DFT-PBEsol predicts that a CuInP2S6-type monolayer of CuBiP2Se6 at the transition state of uniform reversal with its dipole like the polar form's (dipole pointing up, out-of-plane field D/ε0, positive pointing up, clamped ions) (remark: not checked against measurements) has an energy relative to its polar form at 2 V/nm of 43.17 meV per 10-atom cell.